Computed values

## w-aluminum nitride, yttrium substituting for aluminum complexed with carbon substituting for nitrogen (YAl–CN), charge 0, spin 1/2, about C3v symmetry, nucleus: Al with 3 N at 1.88 to 1.89 Å and 1 C at 1.94 Å, 1.94 Å from the atom with the most spin, mean of 3 alike
HSE06 hybrid DFT results
remark: the isotropic part lacks core polarization
isotropic ²⁷Al hyperfine coupling a: -28.9 MHz
axial ²⁷Al hyperfine coupling b (A∥ = a + 2b): 1.34 MHz

## sapphire (alumina), interstitial oxygen complexed with lanthanum substituting for aluminum (O_i–La_Al), charge -1, spin 1/2, about C1 symmetry, nucleus: Al with 7 O at 1.84 to 2.12 Å, 1.85 Å from the atom with the most spin
HSE06 hybrid DFT results
remark: this charge is never the stable one; the isotropic part lacks core polarization
isotropic ²⁷Al hyperfine coupling a: -29.8 MHz
axial ²⁷Al hyperfine coupling b (A∥ = a + 2b): 1.29 MHz